First-principles data

According to r²SCAN-D4/SMD//B3LYP-D4, the aqueous oxidation of the Si-Ge bond of Si(GeH3)2(OH)-GeH3 (a cluster model of SiGe) by H2O2 with HF (3 further explicit waters, etchant at 1 mol/L, its parts already together, multistep oxidation) (remark: this method missed its lab check) has a G(reactant complex) − G(separated reactants) at 25 °C of 14.8 kJ/mol, a G(TS1) − ΣG(isolated reactants) at 25 °C (Si–O bond formation and 2 H transfers) of 80.0 kJ/mol, a free energy of the adduct intermediate relative to the isolated reactants at 25 °C of 46.9 kJ/mol and a Gibbs free energy change from the separated reactants to the product complex at 25 °C of -431.4 kJ/mol.

At the r²SCAN with half a core hole level, an O atom (neighbours Zn at 1.92 Å (which has 4 O), Zn at 2.08 Å (4 O), In at 2.16 Å (5 O), In at 2.28 Å (5 O); 3.24 Å from the defect) at an O vacancy (charge +2; the missing O was bonded to 1 In, 1 Ga and 1 Zn; nearest metals In at 2.6 Å, Zn at 2.7 Å, Zn at 2.8 Å, Ga at 2.9 Å and In at 3.1 Å) in non-crystalline InGaZnO4 formed by cooling at 270 kelvin per picosecond (remark: such values missed their lab check; a learned potential made the glass; includes a lasting rearrangement of the glass) shows an O K-edge absorption onset shift relative to the same atom without the defect of 0.44 eV and an O K-edge NEXAFS centroid shift referenced to the same atom without the defect of -0.10 eV.

At the HSE06 on r²SCAN geometries level, tin-doped c-BN (F-43m) (Sn on 6.25% of B sites, 5.3×10²¹ Sn atoms per cm³) (periodic neutral impurities, r2SCAN lattice of the undoped host, spin-orbit coupling neglected) (remark: not checked against measurements) shows a number of conduction-band electrons per donor of 1 and a calculated forbidden energy gap of the dopant-free host of 5.787 eV.

According to LAK on r²SCAN geometries, a Zn atom (bonded to 4 O; to 5 O without the defect; 2.27 Å from the defect) at an O vacancy holding one H (charge +1; as H on metal; the missing O was bonded to 2 Ga and 2 Zn; nearest metals Zn at 1.7 Å, Ga at 1.9 Å, Ga at 2.3 Å, Zn at 2.4 Å and Ga at 3.4 Å) in amorphous In-Ga-Zn-O (In:Ga:Zn = 1:3:2) (remark: such values missed their lab check; a learned potential made the glass) has a nuclear quadrupole coupling constant C_Q of ⁶⁷Zn of -16.0 MHz.

At the DFT-HSE06 level, interstitial H near the interface of Si3N4 on the polar faces of GaN (2.3 Å into the GaN from interface 1, the Ga face, (0001), of GaN against Si3N4, bonded to 1 N at charge +1, bonded to 2 Ga at charge -1) (remark: one site in one model; a metastable level; this method missed its lab check) shows a vertical CTL from q = 0 to q = -1 with respect to the GaN VBM of 2.94 eV, an E_rel (q: 0 → -1, after the vertical transition) of 1.05 eV, a vertical CTL from q = -1 to q = 0 with respect to the GaN VBM of 1.03 eV, an E_rel (q: -1 → 0, after the vertical transition) of 0.85 eV and a ΔQ (0/-1) of 2.1 amu^½ Å.

According to ωB97M-V//ωB97X-D3(BJ), the gas-phase dissociative ionization e⁻ + Zr(NMe2)(OH) → Zr(OH) + NMe2⁺ (rearranged) + 2 e⁻ (remark: not checked against measurements; a ground state's spin is unsure; spin-contaminated) has a thermodynamic energy threshold E_thr at 0 K of 9.43 eV.

At the B2GP-PLYP-D3(BJ)//ωB97X-D3(BJ) level, the gas-phase dissociative electron attachment e⁻ + PCl2(NiPr2) → PCl2⁻ + NiPr2 (remark: not checked against measurements) shows a thermodynamic energy threshold E_thr at 0 K of 1.57 eV.

According to DFT-HSE06, V_Al near the SiO2/Al0.25Ga0.75N interface on the polar faces of Al0.25Ga0.75N (depth 5.9 Å into Al0.25Ga0.75N from interface 1 (metal-face Al0.25Ga0.75N(0001)/SiO2 interface), bonded to 4 N) (remark: one site in one model; a metastable level; a broken-symmetry spin state; this method missed its lab check) has an ε(+1/0) − E_VBM, Al0.25Ga0.75N of 0.55 eV, a trap depth below the Al0.25Ga0.75N conduction band edge, +1/0 transition of 3.17 eV, a (+1/0) charge transition level above the VBM of amorphous SiO2 of 1.44 eV and a CTL (+1/0) depth below the a-SiO2 CBM of 6.03 eV.

At the DFT-HSE06 level, V_Ga near the interface of SiO2 on the polar faces of GaN (6.0 Å into GaN from interface 1, Ga-face GaN (0001) / SiO2, 4-fold N coordination) (remark: one site in one model; the defect moves or rebonds away from this site; not converged with the cell's size; an unsure charge correction; this method missed its lab check; includes rebonding) shows a ΔQ (+3/0) of 12.3 amu^½ Å.

According to r²SCAN+rVV10, the band of the bend of OH bonded to Si (mixed with the rock of CH3 bonded to N; the highest in wavenumber of 4 such; one mode per cell) at the reacting site after the step O-H* + Hf(NMe2)4 → O-Hf(NMe2)3* + HNMe2 on OH-terminated 4H-SiC(0001) (one OH per surface Si atom) (in-plane cell area of 1.0 nm²) (remark: an idealized termination; the product may have lower forms) has a harmonic frequency ω of 1224 cm^-1.

At the r²SCAN ΔSCF on r²SCAN+rVV10 geometries level, a Zn atom (bonded to 2 O of the surface) of the adsorbed product of the step O-ZnCl* + H → O-Zn* + HCl (earlier: ZnCl2 binds at O-H and loses Cl as HCl) on α-cristobalite SiO2 (101) with silanol number α_OH = 4.9 nm⁻² (single silanols) (areal coverage of 0.61 per square nanometer) (remark: its lab check passed, but had no case like this; its calibration, in a metal, may not carry over; the product may have lower forms; about the mean of a spin-split line) shows a Zn 2p3/2 core-level binding energy (CLBE, from the surface's pre-adsorption vacuum level, aligned to one measured peak) of 1028.60 eV.

According to r²SCAN+rVV10 with HSE06 band edges + a hydrogenic model with r²SCAN's band mass, interstitial Mg in rhombohedral Bi2Te3 in R-3m (remark: a lower state may be missing; spin-orbit coupling matters here, and is left out; this method missed its lab check) has an ε(+2/+1) − E_v of 0.84 eV, an E_c − ε(+2/+1) of 0.00 eV, an ε(+1/0) − E_v of 0.84 eV and an E_c − ε(+1/0) of 0.00 eV.